Simulation summary

rev-vdW-DF2 run on the reaction CH3F* → CH3* + F* on Rh(100) (remark: this method missed its lab check; a lower path, on which other bonds change too, may exist) finished: activation barrier from the adsorbed reactant = 1.35 eV, energy of the transition state relative to the gas-phase reactant = 1.11 eV
r2SCAN on r2SCAN+rVV10 geometries run on bare Ru(0001), C atom (in C7H9Ru; bonded to H, 2 C and Ru; one of 4 alike) of the adsorbed product of the step Ru(EtCp)2 → Ru(EtCp)* + EtCp*, coverage 0.99 per nm² (remark: the product may have lower forms) finished: Bader charge of C (ground state) = -0.13 e, Bader charge of C (with the core hole, counting its charge) = -1.25 e, adsorbate's gain of Bader electrons with the core hole (which overstates the charge transfer) = 0.87, range of the initial-state C 1s shifts over the like atoms (highest less lowest) = 0.12 eV
r2SCAN+rVV10 run on amorphous TiSi2O6, one N2 molecule, at one cell's bottleneck, in a ring of 2 Ti, 4 Si and 6 O atoms, centred 2.24 Å from the nearest atom of the undisturbed glass, closest contact N to O 2.55 Å (remark: a learned potential made the glass; bonds of the glass change) finished: length of the hop over the barrier = 7.2 Å, largest net move of an atom of the glass in the hop over the barrier = 0.1 Å, barrier of that single hop from its shallower side (at coarser settings) = 1.18 eV, barrier of that single hop from its deeper side (at coarser settings) = 1.20 eV
r2SCAN on r2SCAN+rVV10 geometries run on α-cristobalite SiO2 (101) with a trimethylsiloxy grafting density of 2.4 nm⁻² and a surface OH density of 2.4 nm⁻², reacted SiF2 (turned into CH3F2Si (with CH3 from the slab, on Si)), adsorbed at a surface density of 0.61 × 10¹⁴ per cm² (remark: one of several forms of this termination; other products may be lower) finished: shift of the vacuum level by the adsorbate (relative to the adsorbate-free surface) = 0.16 eV
collision-limit rate theory on r2SCAN-D4//ωB97X-D3(BJ) run on vapor-phase conversion of Hf(CH3)Cl3 and Al(CH3)3 into Hf(CH3)2Cl2 and Al(CH3)2Cl by exchange of ligands (remark: not checked against measurements; no saddle was found, and the real rate may be far lower) finished: log10 of an upper bound on the rate constant in cm³ molecule⁻¹ s⁻¹ (100 °C, high-pressure limit) = -12.2, log10 of an upper bound on the rate constant in cm³ molecule⁻¹ s⁻¹ (200 °C, high-pressure limit) = -11.4, log10 of an upper bound on the rate constant in cm³ molecule⁻¹ s⁻¹ (300 °C, high-pressure limit) = -10.9, log10 of an upper bound on the rate constant in cm³ molecule⁻¹ s⁻¹ (400 °C, high-pressure limit) = -10.5
HSE06 run on monoclinic Ga2O3, Pd_Ga center, 6-coordinate Ga site, mean Ga–O bond length 2.00 Å, spin-only moments 0 μB (charge +1) and 1 μB (charge 0) (remark: from an extrapolated curve; such barriers missed their lab check, and real ones can be far lower) finished: classical capture barrier from the configuration-coordinate curves (electron capture at charge +1) = 0.08 eV
harmonic transition-state theory on rev-vdW-DF2 run on reaction Hf(NH2)CpCl* → HfCp(NH)Cl* + H* on Hf/N-terminated HfN(100) (remark: this method missed its lab check on barriers; the barrier may be too low, as DFT didn't follow the whole path) finished: log10 of the forward rate constant in s⁻¹ (200 °C) = 4.0, log10 of the forward rate constant in s⁻¹ (300 °C) = 5.6, log10 of the forward rate constant in s⁻¹ (400 °C) = 6.7, log10 of the backward rate constant in s⁻¹ (300 °C, per site at unit coverages) = 1.0
optB86b-vdW on r2SCAN geometries run on Mo3Si (space group Pm-3n), Al migration by the vacancy mechanism, on Mo's site, paired with a vacancy of Mo (remark: the same calculation in r2SCAN missed its lab check; an upper bound) finished: activation energy of diffusion at a fixed vacancy concentration = 1.97 eV